DFT results

HSE06 predicts that Mg2ZnP2 (P3m1) has a calculated band gap of 1.65 eV.

In experiments on VBe12 (I4/mmm), the density is 2.35 g/cm³ (specific gravity). r²SCAN gives VBe12 (I4/mmm) a density of 2.45 g/cm³, an energy above competing phases of -13 meV/atom, a cohesive energy of 3.98 eV/atom and a states at Fermi level of 0.14 per eV per atom.

r²SCAN gives KNi₃Bi₅ (No. 183) a volume of 26.9 Å³/atom.

r²SCAN predicts that PdGa₂ (No. 225) has a share of sunlight that a flat surface absorbs of 22 %, a plasmonic quality −ε1/ε2 at 633 nm of 1.81, a reflectance at 633 nm of 79 %, a transmittance of daylight through a film 10 nm thick of 41 %, a contrast of the reflectance between polarisations at 633 nm of 0 points and a mean ε2 of the transitions between bands from 800 to 2500 nm of 18.7.

HSE06, on the structure from r²SCAN, of the electrons alone, at long wavelengths gives CsGaO₂ (No. 36) a refractive index in HSE06 of 1.645 and a birefringence in HSE06 of 0.054.

r²SCAN+rVV10 predicts that TlSn₂I₅ (No. 140) has a density-of-states mass of the electrons of 0.93 mₑ, an electron mass in the lightest direction of 0.22 mₑ, an electrons' distance to the next band at their edge of 1.10 eV, a density-of-states mass of the holes of 2.98 mₑ, a hole mass in the lightest direction of 1.10 mₑ and a hole mass in the heaviest direction of 1.23 mₑ.

Slack's formula on r²SCAN's elastic constants predicts that irarsite (IrAsS) (No. 198) has a lattice thermal conductivity at 300 K by Slack's formula of 24.9 W/(m K).

r²SCAN, for the best-conducting or the mean polarisation predicts that Na₂CdBi (No. 225) has a photon energy at which transitions between bands give an ε2 of 1 for the best-conducting or the mean polarisation of 0.61 eV.

r²SCAN gives Sr₄SnO₆ (No. 167) a net moment of 0.00 μB/atom.

HSE06 predicts that YZn2SbO6 (R3) has a volume of 11.8 Å³/atom.

r²SCAN gives Nb4N5 (I4/m) a density of 7.24 g/cm³, an energy above competing phases of 26 meV/atom, a cohesive energy of 6.75 eV/atom and a states at Fermi level of 0.20 per eV per atom.

r²SCAN+rVV10 predicts that NaMgSb (No. 62) has a hole mass in the heaviest direction of 2.24 mₑ, a holes' distance to the next band at their edge of 0.19 eV, an electrons' least distance to the next band, among the states near their edge of 0.00 eV, a holes' least distance to the next band, among the states near their edge of 0.02 eV and a mean mass of the heavier carrier of 0.59 mₑ.

self-consistent phonons (a learned potential corrected by PBEsol, on DFT's structure as the potential relaxed it when warm) gives Pb₂(BO₃)Br (No. 150) a vibrational free energy at 300 K by SCPH in a potential corrected to PBEsol of 9.2 meV per atom, a volume at 300 K by SCPH in a potential corrected to PBEsol of 20.76 Å³ per atom and an anharmonicity σ at 300 K by SCPH as relaxed by a learned potential corrected to PBEsol of 0.26.

PBEsol, of the electrons alone, at long wavelengths predicts that Ca₂AcAsO₆ (No. 146) has a refractive index of 2.056 and a birefringence of 0.020.

r²SCAN predicts that Li4AgCl5 (I4/mmm) (temperature: 300, carriers: electrons, doping: 19) has a mobility of electrons at 300 K by AMSET along the second-best axis of 16 cm²/(V s), a share of polar phonons in the pure crystal's scattering of electrons at 300 K of 98 %, a rate at which polar phonons scatter electrons in the pure crystal at 300 K of 264.1 per ps, a mobility with 10¹⁹ electrons per cm³ at 300 K by AMSET of 24 cm²/(V s), a conductivity with 10¹⁹ electrons per cm³ at 300 K by AMSET of 39 S/cm and an electrons' deformation potential of 3.6 eV.

r²SCAN, from the optical spectrum gives KTaS₂ (No. 166) (wavelength: 633, thickness: 10) a plasma energy of the free electrons of 3.42 eV.

time-dependent r²SCAN gives Mn2Os7C (P-6m2) a main peak of electron energy loss by TDDFT of 30.7 eV.

r²SCAN+rVV10 gives RbCrI₃ (No. 15) a calculated band gap of 0.68 eV.

r²SCAN gives Ge₄Ir₆As₄S₉ (No. 36) a density of 8.54 g/cm³, an energy above competing phases of 34 meV/atom and a cohesive energy of 4.78 eV/atom.

r²SCAN+rVV10 predicts that CsAgTe (No. 187) has a calculated band gap of 0.89 eV.

r²SCAN gives ZrTi2S6 (P-31m) an energy of formation of -1.58 eV/atom.

r²SCAN gives LiLuOF2 (Cmcm) an energy of formation of -3.69 eV/atom.

r²SCAN predicts that TiRh₅Ir₄ (No. 123) has a net moment of 0.00 μB/atom.

r²SCAN predicts that Na₂TmTl₅ (No. 123) (remark: 4f moments left out) has a net moment of 0.00 μB/atom.